Calculated properties

Compound, System, Method, Remark, net number of Rh atoms deposited per unit area per cycle at 300 °C [atoms/nm²], net number of Rh atoms deposited per unit area per cycle at 400 °C [atoms/nm²]
"Rh-on-Rh(211) thermal ALD (precursor: Rh(COD)(acac), reactant: H2O)", "doses: 10 Pa for 2 s then 100 Pa for 10 s, with 5 s purges, acac: acetylacetonate, cod: 1,5-cyclooctadiene", a mean-field microkinetic model on rev-vdW-DF2 (worse than guessing on published processes), "this model missed its lab check; every site acts as a step edge in the model; the precursor already loosens a ligand as it lands; the model has no sink for the precursor's carbon, so any that stays limits growth; self-limited growth", 1.6, 1.6